According to r²SCAN, from the optical spectrum, Li25Lu6Ir5 in P4/mmm (wavelength: 633, thickness: 10) has a Drude plasma frequency of 3.39 eV.
According to r²SCAN, from the optical spectrum, CdHgMg in I4mm has a Drude plasma frequency of 8.33 eV.
According to PBE, from the optical spectrum, CaLi₂Sn₂ in I4/mmm (wavelength: 633, thickness: 10) has a Drude plasma frequency of 4.33 eV.
At the r²SCAN+rVV10, from the optical spectrum level, Cu₃SSe₂ in Cmcm shows a Drude plasma frequency of 3.22 eV.
According to PBEsol, from the optical spectrum, In₂Pb₂Sr in I4/mmm (wavelength: 300, thickness: 10) has a Drude plasma frequency of 4.91 eV.
At the r²SCAN, from the optical spectrum level, AuIn₄Li in I422 shows a Drude plasma frequency of 7.62 eV.
At the PBE, from the optical spectrum level, Hf₄N₅ in I4/m (wavelength: 633, thickness: 10) shows a Drude plasma frequency of 3.70 eV.
At the r²SCAN, from the optical spectrum level, Ba₂CaNb₃O₉ in P3̄m1 shows a Drude plasma frequency of 4.45 eV.